Compound, Space group, System, Functional, Result
Ba₁₆AuZr₃O₂₄, "P1̄, #2", -, r2SCAN0, average volume per atom 18 A^3/atom
Bi₄Si₃Se₁₂, "I4̄3d, #220", -, HSE06, calculated E_g (direct) 1.95 eV
Ti₈CN₂, "C2/m, #12", -, r2SCAN, net magnetization 0.0 Bohr magnetons per atom
Ge₂As₂S₆ClF, "P1̄, #2", -, HSE06+D3, calculated bandgap energy 2.9 eV
MnAlO3, P-1, -, r2SCAN+U, formation energy from the elements -2.7 eV atom⁻¹
Hf6Nb43Ge23, Pm, -, r2SCAN, average volume per atom 17 A^3/atom
YBiMgSiO₆, "Pc, #7", -, r2SCAN, net magnetization 0.0 Bohr magnetons per atom
PbMo2O5(SeO3)2, P-1, -, r2SCAN+rVV10, calculated density 5.23 g/cm^3; energy above the convex hull of competing phases 3 meV per atom; crystal binding energy relative to isolated atoms 4.81 eV atom⁻¹
(001) Hf₂ZrC₂N surface, "P4/nmm, #129", slab: large, r2SCAN, DFT-r2SCAN adsorption energy of atomic oxygen -0.29 eV
GdAl2, Fd-3m, (311) surface, r2SCAN, specific surface energy 1.3 J m-2
Nb2Sb3S4, P21/m, -, r2SCAN+D3, shear modulus of elasticity 25 GPa; Young's modulus (Y) 65 GPa
L10 PtCd, -, -, r2SCAN, bulk modulus 159 GPa
ZnGa5ZrN7, P21, -, r2SCAN, shear modulus of elasticity 87 GPa; Young's modulus (Y) 224 GPa
TlCa5Co2(SeO3)8, P2/c, -, r2SCAN+U, bulk modulus 51 GPa
Sc₂TiO₅, "Cmc2₁, #36", -, HSE06, calculated bandgap energy 5.0 eV
Ac₂O₂S, "P3̄m1, #164", -, r2SCAN, bulk modulus 94 GPa